Calculated properties

We ran r²SCAN on CuNiTe4 (C2/m) and found that its absorption cross section per unit volume of a small sphere in water from 400 to 700 nm is 20 μm²/μm³ and its absorption cross section per unit volume of a small sphere in water from 700 to 1350 nm is 3.4 μm²/μm³.
When SrMg6Zn2 (P4/mmm) is calculated with r²SCAN, the absorption cross section per unit volume of a small sphere in water from 400 to 700 nm is 9.1 μm²/μm³ and the absorption cross section per unit volume of a small sphere in water from 700 to 1350 nm is 2.8 μm²/μm³.
We ran r²SCAN on A15 Mo3Ge (Pm-3n) and found that its absorption cross section per unit volume of a small sphere in water from 400 to 700 nm is 8.3 μm²/μm³ and its absorption cross section per unit volume of a small sphere in water from 700 to 1350 nm is 4.4 μm²/μm³.
We ran r2SCAN+rVV10 on CaCoSi (P4/nmm) and found that its absorption cross section per unit volume of a small sphere in water from 400 to 700 nm is 23 μm²/μm³ and its absorption cross section per unit volume of a small sphere in water from 700 to 1350 nm is 8.5 μm²/μm³.
When Sc4MgIr5 (P4/mmm) is calculated with r²SCAN, the absorption cross section per unit volume of a small sphere in water from 400 to 700 nm is 23 μm²/μm³ and the absorption cross section per unit volume of a small sphere in water from 700 to 1350 nm is 4.0 μm²/μm³.
We ran r²SCAN on Mg5Au3Sn (P63/mcm) and found that its absorption cross section per unit volume of a small sphere in water from 400 to 700 nm is 12 μm²/μm³ and its absorption cross section per unit volume of a small sphere in water from 700 to 1350 nm is 1.8 μm²/μm³.
We ran r²SCAN on La5Pd6 (Cmmm, orthorhombic) and found that its absorption cross section per unit volume of a small sphere in water from 400 to 700 nm is 17 μm²/μm³ and its absorption cross section per unit volume of a small sphere in water from 700 to 1350 nm is 7.4 μm²/μm³.
When Li2ScSbO (P4/mmm) is calculated with r²SCAN, the absorption cross section per unit volume of a small sphere in water from 400 to 700 nm is 11 μm²/μm³ and the absorption cross section per unit volume of a small sphere in water from 700 to 1350 nm is 3.7 μm²/μm³.
When MgSc6Sn (P4/mmm, tetragonal) is calculated with r²SCAN, the absorption cross section per unit volume of a small sphere in water from 400 to 700 nm is 23 μm²/μm³ and the absorption cross section per unit volume of a small sphere in water from 700 to 1350 nm is 6.5 μm²/μm³.
We ran r²SCAN on Sr2Pt4As2P (I-4m2) and found that its absorption cross section per unit volume of a small sphere in water from 400 to 700 nm is 18 μm²/μm³ and its absorption cross section per unit volume of a small sphere in water from 700 to 1350 nm is 6.8 μm²/μm³.
When InNi4Zr (F-43m, cubic) is calculated with r²SCAN, the absorption cross section per unit volume of a small sphere in water from 400 to 700 nm is 14 μm²/μm³ and the absorption cross section per unit volume of a small sphere in water from 700 to 1350 nm is 4.6 μm²/μm³.
We ran r2SCAN+rVV10 on FLa4P3 (Cmmm, orthorhombic) and found that its absorption cross section per unit volume of a small sphere in water from 400 to 700 nm is 11 μm²/μm³ and its absorption cross section per unit volume of a small sphere in water from 700 to 1350 nm is 19 μm²/μm³.
We ran r2SCAN+rVV10 on As4La5Se (Immm, orthorhombic) and found that its absorption cross section per unit volume of a small sphere in water from 400 to 700 nm is 9.9 μm²/μm³ and its absorption cross section per unit volume of a small sphere in water from 700 to 1350 nm is 2.8 μm²/μm³.
We ran r2SCAN+rVV10 on AsNi2Se3 (P-3m1, trigonal) and found that its absorption cross section per unit volume of a small sphere in water from 400 to 700 nm is 16 μm²/μm³ and its absorption cross section per unit volume of a small sphere in water from 700 to 1350 nm is 4.2 μm²/μm³.
When CaMg3Pd4 (P4/mmm, tetragonal) is calculated with r²SCAN, the absorption cross section per unit volume of a small sphere in water from 400 to 700 nm is 32 μm²/μm³ and the absorption cross section per unit volume of a small sphere in water from 700 to 1350 nm is 3.5 μm²/μm³.
We ran r²SCAN on SmNi2P2 (I4/mmm) and found that its absorption cross section per unit volume of a small sphere in water from 400 to 700 nm is 17 μm²/μm³ and its absorption cross section per unit volume of a small sphere in water from 700 to 1350 nm is 6.1 μm²/μm³.
We ran r²SCAN on CuPt2Y2 (Immm, orthorhombic) and found that its absorption cross section per unit volume of a small sphere in water from 400 to 700 nm is 19 μm²/μm³ and its absorption cross section per unit volume of a small sphere in water from 700 to 1350 nm is 6.0 μm²/μm³.
When AgBiO3 (C2/m, monoclinic) is calculated with r²SCAN, the absorption cross section per unit volume of a small sphere in water from 400 to 700 nm is 14 μm²/μm³ and the absorption cross section per unit volume of a small sphere in water from 700 to 1350 nm is 5.2 μm²/μm³.
We ran r²SCAN on Rh2TaZr (Amm2, orthorhombic) and found that its absorption cross section per unit volume of a small sphere in water from 400 to 700 nm is 11 μm²/μm³ and its absorption cross section per unit volume of a small sphere in water from 700 to 1350 nm is 4.6 μm²/μm³.
We ran r²SCAN on Pd8Au2In (C2/m) and found that its absorption cross section per unit volume of a small sphere in water from 400 to 700 nm is 19 μm²/μm³ and its absorption cross section per unit volume of a small sphere in water from 700 to 1350 nm is 4.0 μm²/μm³.
We ran r²SCAN on Li2Pr2Ge3 (Cmcm) and found that its absorption cross section per unit volume of a small sphere in water from 400 to 700 nm is 12 μm²/μm³ and its absorption cross section per unit volume of a small sphere in water from 700 to 1350 nm is 5.4 μm²/μm³.
We ran r²SCAN on AgIn3Zr5 (P6_3/mcm, hexagonal) and found that its absorption cross section per unit volume of a small sphere in water from 400 to 700 nm is 17 μm²/μm³ and its absorption cross section per unit volume of a small sphere in water from 700 to 1350 nm is 5.8 μm²/μm³.
We ran r²SCAN on InMgN2Zr4 (P-6m2, hexagonal) and found that its absorption cross section per unit volume of a small sphere in water from 400 to 700 nm is 17 μm²/μm³ and its absorption cross section per unit volume of a small sphere in water from 700 to 1350 nm is 5.6 μm²/μm³.
We ran r2SCAN+rVV10 on BaBi2OSc2 (P4/mmm, tetragonal) and found that its absorption cross section per unit volume of a small sphere in water from 400 to 700 nm is 11 μm²/μm³ and its absorption cross section per unit volume of a small sphere in water from 700 to 1350 nm is 5.6 μm²/μm³.
We ran r²SCAN on Ba2Pt4Sn3Zn (P-4m2, tetragonal) and found that its absorption cross section per unit volume of a small sphere in water from 400 to 700 nm is 27 μm²/μm³ and its absorption cross section per unit volume of a small sphere in water from 700 to 1350 nm is 6.3 μm²/μm³.
We ran r²SCAN on BaPd2Zn5 (Immm, orthorhombic) and found that its absorption cross section per unit volume of a small sphere in water from 400 to 700 nm is 25 μm²/μm³ and its absorption cross section per unit volume of a small sphere in water from 700 to 1350 nm is 3.0 μm²/μm³.
When MgPd8Y3 (R3m, rhombohedral) is calculated with r²SCAN, the absorption cross section per unit volume of a small sphere in water from 400 to 700 nm is 17 μm²/μm³ and the absorption cross section per unit volume of a small sphere in water from 700 to 1350 nm is 5.7 μm²/μm³.
We ran r²SCAN on δ-YH2 (Fm-3m) and found that its absorption cross section per unit volume of a small sphere in water from 400 to 700 nm is 11 μm²/μm³ and its absorption cross section per unit volume of a small sphere in water from 700 to 1350 nm is 30 μm²/μm³.
When PtTi2Te6 (P-31m) is calculated with r2SCAN+rVV10, the absorption cross section per unit volume of a small sphere in water from 400 to 700 nm is 11 μm²/μm³ and the absorption cross section per unit volume of a small sphere in water from 700 to 1350 nm is 5.2 μm²/μm³.
When Cu2NiPd (P4/mmm, tetragonal) is calculated with r²SCAN, the absorption cross section per unit volume of a small sphere in water from 400 to 700 nm is 19 μm²/μm³ and the absorption cross section per unit volume of a small sphere in water from 700 to 1350 nm is 3.7 μm²/μm³.
We ran r²SCAN on Li4S8ThY3 (R-3m, rhombohedral) and found that its absorption cross section per unit volume of a small sphere in water from 400 to 700 nm is 0.72 μm²/μm³ and its absorption cross section per unit volume of a small sphere in water from 700 to 1350 nm is 3.5 μm²/μm³.
When BaNiSi (P2_13, cubic) is calculated with r²SCAN, the absorption cross section per unit volume of a small sphere in water from 400 to 700 nm is 20 μm²/μm³ and the absorption cross section per unit volume of a small sphere in water from 700 to 1350 nm is 5.2 μm²/μm³.